PET-OMat-S (machine-learned potential) predicts that Ba4Pd8P3NSb4 (I4mm, no. 107) (remark: doubtful: it relaxed to a cell whose proportions differ from the given one's by over 8%) has an atomic volume of 23.2 Å³/atom.
r2SCAN gives As_{Cd} in Pt3Cd (Pm-3m, no. 221) (substituted fraction x = 1/8) a density of states within about 0.4 eV of the Fermi energy of 0.746 states/eV per atom.
vdW-DF-cx predicts that a thin film exposing the (001) face of FeCo3 (~8 Å thick ({111} of the parent cubic lattice), outermost Fe replaced by Mn) has an E_vac − EF of 4.82 eV.
PBE gives the (10-10) surface of ZrTi2N3 (P-3m1, no. 164) (film thickness 5.4 Å) an E_vac − EF of 4.07 eV.